Calculated properties

compound & space group & method & density [g/cm³] & cohesive energy [eV/atom] & states at Fermi level [per eV per atom] \\
\hline
CaPaGe₃ & Immm & r²SCAN & 7.28 & 4.58 & 0.54 \\